First-principles data

Al2O3 on In-terminated InAs(001), In atom (bonded to 2 O at 2.05 to 2.10 Å and 2 As at 2.61 to 2.62 Å; 0.7 Å into the InAs from the interface) in a stack by PBEsol ΔSCF on HSE06 geometries (remark: atoms' shifts narrowly missed their lab check; one small model of the interface) => core-level In 3d binding-energy shift (relative to the mean line inside the InAs) 0.06 eV, initial-state part of the In 3d shift (relative to the mean line inside the InAs) -0.34 eV, final-state (screening) part of the In 3d shift (relative to the mean line inside the InAs) 0.40 eV
B4 ZnO, complex of a Si-for-Zn substitution and a Zn-site vacancy, charge 0, atom: Si with 4 O at 1.62 to 1.68 Å, part of the defect by r2SCAN ΔSCF (remark: such values missed their lab check; the frozen core may make Si's shifts 10 to 20% too large) => core-level Si 2p binding-energy shift (relative to Si on Zn's site at charge +2) -0.90 eV, initial-state part of the Si 2p shift (relative to Si on Zn's site at charge +2) -0.93 eV, final-state (screening) part of the Si 2p shift (relative to Si on Zn's site at charge +2) 0.03 eV
gaseous Ti(CF3)Cl3, name: trichloro(trifluoromethyl)titanium by binary-encounter-Bethe (BEB) theory on Hartree-Fock orbitals with an ωB97M-V threshold (remark: not checked against measurements; Hartree-Fock's electronic state may differ from DFT's) => total electron-impact ionization cross section at 100 eV 15.1 Å², total electron-impact ionization cross section at 200 eV 12.7 Å², total electron-impact ionization cross section at 500 eV 7.85 Å², total electron-impact ionization cross section at 1000 eV 4.87 Å²
cubic MgO (Fm-3m), complex of a B-for-Mg substitution and an O-site vacancy, defect charge +3, Cs point symmetry by PBEsol at r2SCAN's lattice => mean distance from B to 3 O neighbours (for the defect's B) 1.410 Å
*CH3CO + *O → *CH2CO + *OH on Ru(10-15) by optB88-vdW//rev-vdW-DF2 (remark: the same calculation in rev-vdW-DF2 missed its lab check) => activation barrier from the separately adsorbed reactants 1.28 eV
Si-terminated NiSi2(111) with an adsorbed F atom by rev-vdW-DF2 (remark: this method missed its lab check) => adsorption energy (negative if bound) -5.41 eV, formation energy (against HF(g) and H2(g)) -1.52 eV
near-interfacial V_O in an amorphous HfO2/InGaZn4O7 bilayer, both layers amorphous, distance to interface 2 = 2.0 Å, in a-InGaZn4O7, nearest neighbors 1 × Ga, 1 × In, 2 × Zn by TASK (remark: one site in one model; the glass itself may hold the carrier; the defect moves or rebonds away from this site; includes a wider rearrangement of the stack; a lower structure may be missing; the same calculation in HSE06 missed its lab check) => transition level above valence band of amorphous InGaZn4O7 (+2/0) 1.86 eV
the gas-phase ion-pair formation e⁻ + GeH3(NEt2) → GeH3⁻ + NEt2⁺ (rearranged) + e⁻ by PBE0-D3(BJ)//ωB97X-D3(BJ) (remark: not checked against measurements) => thermochemical threshold energy at 0 K 6.40 eV
indium gallium oxide (amorphous, 3 In per 1 Ga), O atom (bonded to 2 In and 2 Ga at 1.88 to 2.44 Å), quenched, defect-free, sample ID 1 by r2SCAN (remark: such values missed their lab check; a learned potential made the glass) => quadrupole coupling C_Q of ¹⁷O -2.28 MHz, field-gradient asymmetry η 0.79
substitutional nitrogen impurity (N_O) in amorphous In-Ga-Zn-O of composition In:Ga:Zn = 2:2:1, on a threefold-coordinated O site with Ga (1.83, 1.87 Å) and In (2.19 Å) neighbors in the pristine host by r2SCAN (remark: a learned potential made the glass; not checked against measurements, and a related check on crystals missed; a single hole may be bound too weakly; one site in one model) => effective correlation energy U 0.30 eV
low-density a-InGaZnO4 (ρ = 5.53 g/cm³), O atom (of a hydroxyl; neighbours Zn at 2.19 Å (which has 4 O), In at 2.20 Å (5 O), In at 2.28 Å (6 O); H at 0.971 Å; 0.97 Å from the defect) at an O vacancy holding two H (charge +2; as one H on metal and a hydroxyl; the missing O was bonded to 1 In and 2 Ga; nearest metals Ga at 1.7 Å, In at 2.2 Å, Ga at 2.5 Å, Zn at 3.0 Å and Ga at 3.5 Å) by r2SCAN ΔSCF (remark: a learned potential made the glass; without the cell's charged background, about 0.2 eV higher per unit of positive charge) => core-level O 1s binding-energy shift (relative to its element's mean in the defect-free film) 2.00 eV
CH3O(ads) → CH3(ads) + O(ads) on Si-terminated IrSi(011) (axes b < a < c) by harmonic transition-state theory on rev-vdW-DF2 (remark: this method missed its lab check on barriers) => log10 of the forward rate constant in s⁻¹ (200 °C) -10.5, log10 of the forward rate constant in s⁻¹ (300 °C) -6.6, log10 of the forward rate constant in s⁻¹ (400 °C) -3.8, log10 of the backward rate constant in s⁻¹ (300 °C, per site at unit coverages) -5.6
4H-SiC (P6_3mc), complex of a Sb-for-Si substitution and a Si-site vacancy, at the energy minimum of the migration path by HSE06 (remark: a rival form or path lies close; the supercell may bias an open shell's anisotropy; not checked against measurements) => lowest principal value of the elastic dipole (positive if it expands the crystal) (charge +1, Fermi level at the valence band top) -18.5 eV, middle principal value of the elastic dipole (positive if it expands the crystal) (charge +1, Fermi level at the valence band top) -1.2 eV, highest principal value of the elastic dipole (positive if it expands the crystal) (charge +1, Fermi level at the valence band top) 11.8 eV
the gas-phase dissociative electron attachment e⁻ + AlF2(NH2) → AlF2 + NH2⁻ by B2GP-PLYP-D3(BJ)//ωB97X-D3(BJ) (remark: not checked against measurements) => thermochemical threshold energy at 0 K 3.92 eV
excess Mo atom dissolved in P-doped SiO2 glass with P:Si of 1:8, charge state 0, ground-state site in each structural model, averaged over models by r2SCAN+rVV10 on r2SCAN geometries (remark: not checked against measurements; the glass is a bond-switching model) => solution energy (against bulk Mo) 2.79 eV, solution energy (against a free Mo atom) -3.19 eV
neutral Cl atom interacting with a neutral Hg atom in vacuum, lowest-energy state found, separate α and β spatial orbitals by scalar-relativistic r2SCAN => expectation value of S² (0.3 Å apart) 0.75, expectation value of S² (0.35 Å apart) 3.75, expectation value of S² (0.4 Å apart) 3.76, expectation value of S² (0.45 Å apart) 0.76, expectation value of S² (0.5 Å apart) 0.76, expectation value of S² (0.6 Å apart) 0.75
gaseous InHEt, name: ethylhydridoindium by binary-encounter-Bethe (BEB) theory on Hartree-Fock orbitals with an ωB97M-V threshold (remark: not checked against measurements) => peak total electron-impact ionization cross section 10.6 Å², electron energy at the peak of the ionization cross section 70 eV
Si3N4, Si primary knock-on atom (PKA), 182-atom β-Si3N4-type supercell at 0 K, struck atom bound to 4 N atoms, momentum transferred in the [-0.9 -0.1 1 -0.09] direction, 56° off the direction of a bonded atom, along a line passing 1.3 Å from the N atom 3.0 Å further on by r2SCAN molecular dynamics => farthest excursion of the struck atom (after a recoil of 11.9 eV) 1.18 Å, farthest excursion of the struck atom (after a recoil of 14.3 eV) 1.41 Å, farthest excursion of the struck atom (after a recoil of 17.2 eV) 1.69 Å, farthest excursion of the struck atom (after a recoil of 20.6 eV) 2.02 Å, farthest excursion of the struck atom (after a recoil of 24.8 eV) 2.45 Å, farthest excursion of the struck atom (after a recoil of 29.7 eV) 2.80 Å
gas-phase dissociative ionization e⁻ + dmamp → CH2NMe2⁺ + Me2CO + 2 e⁻, parent molecule: 1-dimethylamino-2-methyl-2-propoxyl radical by PBE0-D3(BJ)//ωB97X-D3(BJ) (remark: not checked against measurements) => thermochemical threshold energy at 0 K 5.46 eV
gaseous MoCp(CO)(NO)⁻, doublet, anion of: carbonyl(cyclopentadienyl)(nitrosyl)molybdenum by ωB97X-D3(BJ) => Hirshfeld charge on the Mo atom 0.27 e, Hirshfeld charge on the cyclopentadienyl ligand -0.41 e, Hirshfeld charge on the carbonyl ligand -0.35 e, Hirshfeld charge on the nitrosyl ligand -0.50 e, Hirshfeld spin population on the Mo atom 0.97, Hirshfeld spin population on the cyclopentadienyl ligand 0.14
thermal atomic layer deposition of molybdenum on Mo(110) with MoCp(CO)2(NO) as the precursor and CH3CH(CH3)OH as the co-reactant, doses: 10 Pa for 2 s then 100 Pa for 10 s, with 5 s purges by a mean-field microkinetic model on rev-vdW-DF2 (worse than guessing on published processes) (remark: this model missed its lab check; the model has no sink for the precursor's carbon, so any that stays limits growth; no growth of Mo, with solid C favoured; that may be false, as this functional puts deposition too far uphill) => net Mo growth per cycle (100 °C) 0.00 atoms/nm², net Mo growth per cycle (200 °C) 0.00 atoms/nm², net Mo growth per cycle (300 °C) 0.00 atoms/nm², net Mo growth per cycle (400 °C) 0.00 atoms/nm²
amorphous indium gallium zinc oxide with an atomic ratio of In:Ga:Zn = 1:1:2, metal with a share of the trapped electrons at interstitial H (charge -1; with two electrons trapped on metals) by r2SCAN (remark: such values missed their lab check, which had only other elements; a learned potential made the glass; some sites may ionize in a larger cell; some sites aren't minima in HSE06; most sites include a lasting rearrangement of the glass; most sites are probably less stable than at charge +1) => size of the quadrupole coupling C_Q of ¹¹⁵In (mean over 20 sites where that is In) 295 MHz, size of the quadrupole coupling C_Q of ¹¹⁵In (lowest of 20 sites where that is In) 93 MHz, size of the quadrupole coupling C_Q of ¹¹⁵In (highest of 20 sites where that is In) 411 MHz, scatter (1σ) of the size of the quadrupole coupling C_Q of ¹¹⁵In (over 20 sites where that is In) 97 MHz, size of the quadrupole coupling C_Q of ¹¹⁵In (mean over the 8 sites where it's bonded to 3 O) 325 MHz, size of the quadrupole coupling C_Q of ¹¹⁵In (mean over the 9 sites where it's bonded to 4 O) 308 MHz
O vacancy occupied by two H in amorphous Ga-Zn oxide with Ga:Zn = 1:2, averaged over sites by HSE06 + transition-state theory with r2SCAN prefactors (remark: a learned potential made the glass; not checked against measurements) => log10 of the lowest-barrier hop's rate per second (charge 0, from two H on metals to H2, at 100 °C) -6.7, log10 of the lowest-barrier hop's rate per second (charge 0, from two H on metals to H2, at 250 °C) -1.0, log10 of the lowest-barrier hop's rate per second (charge 0, from two H on metals to H2, at 400 °C) 2.1
the aqueous cleavage of the Ge-Ge bond of GeH(GeH3)F-GeH3 (a cluster model of germanium) by water, 3 further explicit waters, in pure water, associative path by ωB97M-V/C-PCM//B3LYP-D4 (remark: this method missed its lab check; the change with temperature is unreliable; ωB97M-V's barriers for Ge and SiGe are far above those from measured etch rates) => log10 of the Eyring rate per bond in s⁻¹ (80 °C, in pure water) -11.1, log10 of the Eyring rate per bond in s⁻¹ (160 °C, in pure water) -8.1